| Formula | Symmetry | Case | Functional | Remark | Result |
|---|---|---|---|---|---|
| rhombohedral LaCuO3 | - | [0001] axis strained uniaxially by -2% | PBEsol+D3(BJ) | - | calculated energy band gap 0.00 eV |
| Cr3Au5 | No. 65 | - | r2SCAN | not the ground state | formation energy per atom -0.02 eV atom⁻¹ |
| LiCu2InTiSe4 | No. 111 | - | HSE06 | - | formation energy per atom -0.80 eV atom⁻¹ |
| LaGeBi2 | No. 123 | - | PBEsol | - | cell volume per atom 27.2 Å^3/atom |
| HgCd7S6Se2 | No. 156 | - | PET-OMat-S (machine-learned potential) | without LO-TO splitting | highest phonon wavenumber at q = 0 (without LO–TO splitting) 279 cm⁻¹ |
| SrCaBi6 | Amm2 | - | r2SCAN | doubtful: it includes the strain energy of another functional's geometry | formation energy per atom -0.43 eV atom⁻¹ |
| CsMg3ZnPAs2 | No. 25 | biaxial ε∥ = -1%, (010) plane | PBEsol | - | absorption edge at α = 10 μm⁻¹ 2.283 eV; R at 589 nm 33.30 %; index of refraction at 589 nm 3.693; extinction coefficient at 589 nm 0.351; index of refraction at 193 nm 0.978; extinction coefficient at 193 nm 1.955 |
| RuSe4 | C2/m | +3% biaxial strain in the (001) plane | rev-vdW-DF2 | - | electronic DOS in a window of about ±0.2 eV centered on the Fermi energy 0.290 states/eV per atom; ΔE vs. the undeformed cell 16.23 meV atom⁻¹; average in-plane stress (σxx + σyy)/2 (tensile > 0) 3.989 GPa |
| ordered GeSe0.5Te0.5 | No. 31 | - | GW (G0W0@HSE06) | - | calculated smallest valence-to-conduction band gap at the same k-point 1.112 eV |
| Rh4Pt6NiRu | No. 2 | - | PET-OMat-S (machine-learned potential) | - | cell volume per atom 14.6 Å^3/atom |
| NaLi2AcBi2 | No. 164 | - | r2SCAN | - | cell volume per atom 27.3 Å^3/atom |
| V2Pt3 | Immm | - | PET-OMAD-S (machine-learned potential) | - | cell volume per atom 14.0 Å^3/atom |
| HfZr3Ti3Tl | No. 156 | - | PBEsol | - | formation energy per atom 0.02 eV atom⁻¹ |
| LaAlAs2O6 | No. 148 | - | PBEsol | - | electron effective mass m* 2.90 m₀ |
| VMo8 | No. 139 | - | PET-OMAD-S (machine-learned potential) | - | cell volume per atom 15.1 Å^3/atom |
| MoRu2RhAl2 | No. 99 | - | PET-OMat-S (machine-learned potential) | - | elastic stiffness c44 133.7 GPa; Poisson's ratio from the Hill-averaged bulk and shear moduli 0.301; polycrystalline longitudinal sound velocity 6.217 km/s; transverse elastic wave velocity in the polycrystal 3.314 km/s; Debye temperature derived from elastic moduli 457.8 K |
| TmCuGe | No. 186 | [11-20] axis strained uniaxially by -2.4% | SevenNet-0 (machine-learned potential) | - | ΔE vs. the undeformed cell 3.007 meV atom⁻¹; σ_uniaxial (tensile > 0) -2.187 GPa |
| Hg2Mg3S4Se | No. 160 | [11-20], [0001] shear strain component = +4.5% | r2SCAN | - | electron effective mass m* 0.16 m₀ |
| Ge3Cl2Br4 | P-3m1 | - | LDA | - | formation energy per atom -0.95 eV atom⁻¹ |
| V4HfSiN2 | P-6m2 | - | vdW-DF3-opt2 | - | formation energy per atom -0.80 eV atom⁻¹ |
| AgCu8 | P-31m | +0.5% uniaxial strain along [1-100] | PBEsol | doubtful: the k-mesh, or the interpolation on it, may be too coarse | electronic DOS in a window of about ±0.2 eV centered on the Fermi energy 0.266 states/eV per atom |
| Mo7Co | No. 166 | - | r2SCAN | not the ground state | magnetization M 0.31 Bohr magnetons per atom |
| Li2ZnSiSe2Te2 | No. 5 | - | PBEsol+U | - | hole eff. mass (directional harmonic avg.) 0.962 m₀ |
| Ag3Ga2 | No. 12 | - | MACE-MPA-0 (machine-learned potential) | - | formation energy per atom 0.06 eV atom⁻¹ |